{"compound": "Mo1 Se4 W1", "system": "2D sheet, +1% in-plane biaxial strain", "method": "GLLB-SC", "directionally averaged hole effective mass (harmonic mean) [m₀]": 0.499}
{"compound": "Hf1 O6 Sr2 Ti1", "space_group": "No. 87", "method": "PBEsol", "volume [Å^3/atom]": 12.6}
{"compound": "CoGa3", "space_group": "P42/mnm", "method": "TPSS", "D(E) averaged from about 0.4 eV below to about 0.4 eV above E_F [states/eV per atom]": 0.374}
{"compound": "Al1 Ga3 P2 Sb2", "space_group": "No. 42", "method": "PET-OMat-S (machine-learned potential)", "Hill-averaged shear modulus G_H [GPa]": 35.51, "modulus of elasticity (Hill average) [GPa]": 88.30, "highest Γ-point phonon frequency of the simulation cell [cm-1]": 369.2, "energy relative to the ordered Pmm2 structure [meV atom⁻¹]": 0.117}
{"compound": "Ga4TeSeS2", "space_group": "P3m1", "method": "PBE+D3(BJ)", "directionally averaged hole effective mass (harmonic mean) [m₀]": 0.246, "Hill-averaged shear modulus G_H [GPa]": 19.86, "modulus of elasticity (Hill average) [GPa]": 49.44, "stiffness matrix element C11 [GPa]": 92.83, "stiffness matrix element C12 [GPa]": 24.47}
{"compound": "Ag1 Be1 P1", "space_group": "No. 129", "method": "PET-OMat-S (machine-learned potential)", "volume [Å^3/atom]": 14.6}
{"compound": "CoPdNi2Si8", "space_group": "Cm", "method": "PBEsol", "D(E) averaged from about 0.4 eV below to about 0.4 eV above E_F [states/eV per atom]": 0.219}
{"compound": "Mo2 Re1 S8 Ti1", "space_group": "No. 187", "system": "under +1.5% shear between [11-20] and [1-100]", "method": "SCAN", "remark": "doubtful", "D(E) averaged from about 0.4 eV below to about 0.4 eV above E_F [states/eV per atom]": 0.270}